1. Dy-substituted polar orthorhombic ZrO2 with Dy on 6.25% of cation sites and 1.56% of the O sites vacant to compensate it, stress-free, one quasi-random Zr30Dy2O63 cell: r²SCAN+rVV10 Bader charge of Dy (average) 2.19 e, Bader charge of Zr (average) 2.69 e, Bader charge of O (average) -1.35 e
2. Dy-substituted polar orthorhombic HfO2 with Dy on 12.5% of cation sites and 3.12% of the O sites vacant to compensate it, stress-free, one quasi-random Hf28Dy4O62 cell: r²SCAN+rVV10 Bader charge of Dy (average) 2.20 e, Bader charge of Hf (average) 2.72 e, Bader charge of O (average) -1.37 e
3. antipolar orthorhombic Pbca HfO2 with a dysprosium cation fraction of 18.8% and a compensating oxygen-vacancy concentration of 4.69% of O sites, stress-free, one quasi-random Hf26Dy6O61 cell: r²SCAN+rVV10 (remark: a more distorted form of the stress-free antipolar phase is lower) Bader charge of Dy (average) 2.20 e, Bader charge of Hf (average) 2.72 e, Bader charge of O (average) -1.37 e
4. Dy-substituted polar orthorhombic Hf0.5Zr0.5O2 with Dy on 18.8% of cation sites and 4.69% of the O sites vacant to compensate it, stress-free, one quasi-random Hf13Zr13Dy6O61 cell: r²SCAN+rVV10 (remark: the polar phase is strongly distorted; a more distorted form of the stress-free polar phase is lower) Bader charge of Dy (average) 2.20 e, Bader charge of Hf (average) 2.72 e, Bader charge of Zr (average) 2.68 e, Bader charge of O (average) -1.37 e